First-principles data

A two-dimensional (2D) nanosheet of Hf3ZrS8 (P-3m1, trigonal) (1-layer-thick film) was studied in PBE+D3(BJ), where its hole mass (harmonic mean over directions) equals 0.255 m_e.